First-principles data

## a Si dangling bond (backed by two Si and one O) near the interface of SiO2 on Si(001) (model 3), 0.7 Å into the Si from interface 2, total charge 0, reaction: Si-H + H′2 → Si-H′ + HH′
HISS results
remark: one path at one site in one model; the same calculation in HSE06 missed its lab check
forward barrier: 1.65 eV

## rhombohedral LaAlO3 [R-3c], vacancy of La, net spin 5 μB at charge +2 and 4 μB at charge +1
HISS results
remark: such values missed their lab check
vertical emission energy if radiative (electron capture at charge +2): 4.13 eV
vertical photoionization energy (hole release from charge +2): 2.03 eV

## h-BN, Vac$_\text{B}$ center, net spin 1 μB at charge -2 and 0 μB at charge -3, in a metastable form at charge -2
DD-r2SCAN results
remark: an unsure charge correction; such values missed their lab check
relaxation energy (charge -2, from the geometry of charge -3): 1.59 eV
relaxation energy (charge -3, from the geometry of charge -2): 0.65 eV

## a-InGaZnO$_4$ (low density, 5.53 g/cc), O atom (bonded to 1 In, 1 Ga and 1 Zn; 2.79 Å from the defect) at an O vacancy with one H 2.5 Å away (charge -1; as H on metal; the missing O was bonded to 4 In; the metals nearest to the vacant site are In at 1.9 Å, In at 2.0 Å, In at 2.5 Å, In at 2.7 Å and Ga at 3.6 Å)
DFT (r2SCAN) results
remark: not checked against measurements; a learned potential made the glass; metals trap two of the electrons, and in HSE06 such forms are almost never as stable as charge +1; includes a lasting rearrangement of the glass; without the cell's charged background, about 0.2 eV higher per unit of positive charge; with the core hole its sign may differ
initial-state O 1s binding-energy shift (relative to its element's mean in the defect-free film): 0.32 eV
initial-state O 1s binding-energy shift (relative to the same atom without the defect): 0.28 eV

## Ir(CH2CHCH2)3 adsorbed on Ir(111) precovered with 3.7 NH per nm², 1.61 nm² cell
rev-vdW-DF2 results
remark: the layer rearranges into a lower form than its reference; the search may have missed a lower arrangement of the layer
net Bader charge on the adsorbate: -0.07 e
work function change on adsorption: -0.60 eV
highest harmonic wavenumber of the adsorbate: 3111 cm-1

## H$_2$ on Al-terminated γ-TiAl(110) with 11.0 Cl nm⁻² preadsorbed, 1.37 nm² cell
rev-vdW-DF2 results
remark: the surface itself rearranges; the layer rearranges into a lower form than its reference; may include a further rebuilding of the surface; the layer is metastable
net Bader charge on the adsorbate: 0.00 e
work function change on adsorption: 0.00 eV
highest harmonic wavenumber of the adsorbate: 4285 cm-1

## AlN, Ga$_\text{Al}$-Y$_\text{Al}$, charge 0, atom: Ga with 4 N at 1.93 to 1.95 Å, part of the defect
PBEsol ΔSCF on r2SCAN geometries results
remark: such values missed their lab check, which had only other elements
core-level Ga 2p binding-energy shift (relative to Ga on Al's site at charge 0): -0.01 eV

## reaction RhF6(g) + 3 [AlH(CH3)2]2(g) → Rh(s) + 1/2 Al(CH3)3(g) + 5 Al(CH3)2F(g) + 1/2 Al(CH3)F2(g) + 3 H2(g)
CCSD(T) with measured sublimation enthalpies results
reaction enthalpy at 298 K: -17.58 eV

## α-cristobalite-type SiO$_2$(101) with a surface fluorine concentration of 4.9 × 10¹⁸ atoms m⁻², N atom (in C2H6N; bonded to 2 C, and to Si of the surface) of reacted ZrCp(NMe2)3 (split into C9H17FN2Zr (with F from the slab, with no bond to the surface) and C2H6N (on Si)), coverage 0.61 per nm²
PBEsol ΔSCF on r2SCAN+rVV10 geometries results
remark: not checked against measurements; other products may be lower
core-level N 1s binding-energy shift (relative to N bonded to 2 C and Zr in gaseous ZrCp(NMe2)3, a mean over 3 such atoms): 1.65 eV

## O-site N near the a-Al$_2$O$_3$/a-InGaZnO$_4$ interface, 2.5 Å into the amorphous InGaZnO4 from interface 1
DFT (r2SCAN) results
remark: one site in one model; a metastable level in HSE06; the glass itself may hold the carrier; includes a wider rearrangement of the stack; the same calculation in HSE06 missed its lab check
transition level above valence band of amorphous InGaZnO4 (+5/+4): 1.30 eV

## Al(hfac)I2 adsorbed on Al/Cu-terminated θ-CuAl2(101), hfac: hexafluoroacetylacetonate
rev-vdW-DF2 results
remark: this method missed its lab check on binding energies; some starts fell apart, so it may be short-lived
harmonic free energy of adsorption at 10 Pa (200 °C): -0.42 eV
harmonic free energy of adsorption at 10 Pa (300 °C): -0.11 eV
harmonic free energy of adsorption at 10 Pa (400 °C): 0.19 eV

## non-crystalline In–Ga–Zn oxide with [In]:[Ga]:[Zn] = 1:4:1, Zn atom (neighbours O at 1.96, 1.99, 2.04 and 2.04 Å; nearest metal Ga at 2.66 Å; 2.51 Å from the defect) at interstitial H (charge +1; as a hydroxyl; nearest metals Ga at 2.3 Å, Ga at 2.4 Å, Zn at 2.5 Å, Zn at 2.6 Å and Ga at 3.1 Å)
LAK on r2SCAN geometries results
remark: such values missed their lab check; a learned potential made the glass
quadrupole coupling C_Q of ⁶⁷Zn: -10.3 MHz
field-gradient asymmetry η: 0.62